First-principles data

CoSrGe2O6 in C2/c by HSE -> computed Eg (direct) 3.60 eV, density 5.09 g/cm^3, energy above the convex hull of competing phases 0 meV/atom
Bi2LaLi (1 0 2) in P4/nmm by r²SCAN+rVV10 -> surface energy 0.78 J m-2
AlGaO3 in R32 by r²SCAN -> density 5.30 g/cm^3, energy above the convex hull of competing phases 20 meV/atom, cohesive energy per atom 5.67 eV atom⁻¹
Y2HgO4 in C2/m by r²SCAN -> average volume per atom 14.8 Å^3/atom
Sn4Fe in Cmme by r²SCAN -> largest site-resolved magnetic moment 2.74 Bohr magnetons, μ_0M_s 0.00 T, absolute spin polarisation at the Fermi level 0.00 %, energy by which FM order is favored over the best competing order -31 meV per magnetic atom
Rh3Ni2Hf3B in P-62m by r²SCAN -> computed bandgap energy 0.00 eV
Nb2Ti3Sr4O15 in R-3m by r²SCAN -> density 5.04 g/cm^3, energy above the convex hull of competing phases 31 meV/atom, cohesive energy per atom 6.50 eV atom⁻¹
Cd2Mg2Te3Se in Cm by r²SCAN+rVV10 -> bulk elastic modulus 43 GPa
Sm3Ni3Sb4 in I-43d by RPBE -> E_ads(H) from RPBE -0.491 eV
2H-niobium diselenide by rev-vdW-DF2 -> net magnetic moment μ 0.00 μB per atom
GaV5C2 in P6_3/mmc by r²SCAN -> largest site-resolved magnetic moment 0.85 Bohr magnetons, μ_0M_s 0.00 T, absolute spin polarisation at the Fermi level 0.00 %, energy by which FM order is favored over the best competing order -11 meV per magnetic atom
scandium oxide in R-3c, Se interstitial defect (Se_i) by r²SCAN -> ΔV on adding one Se atom 19.9 Å^3, change in the cell's net magnetic moment due to a single selenium interstitial 0.00 Bohr magnetons
PtNi6Sb in Fm-3m by r²SCAN -> largest site-resolved magnetic moment 0.62 Bohr magnetons, μ_0M_s 0.44 T, absolute spin polarisation at the Fermi level 49 %, energy by which FM order is favored over the best competing order 20 meV per magnetic atom
NaSi2N3 in Cmc21 by HSE -> computed Eg (direct) 5.83 eV
VLaGe3 (21-30) in P6_3/mmc by GGA-PBEsol -> E_vac − EF 4.21 eV
AgMoO6P in P2_1/c, O-site N (N_O) by the study of a defect (r²SCAN, against HSE06's band edges) -> ΔHf of the defect at EF = E_VBM + Eg/2 in its most favorable growth limit 3.37 eV